Calculated properties

Compound	Symmetry	System	Theory	Calculated band gap [eV]
MnRu2Bi	Fm-3m	on the lattice of MnRu2Sb	HISS	0.0
NbW3Al4	Pm	on the lattice of Ti3NbAl4	DFT-HSE06	0.0